Calculations on tetragonal EuRu₂GeAs (space group I4mm, #107) with r²SCAN yield a centre of gravity of the occupied As 4p states with respect to the Fermi energy of -4.39 eV.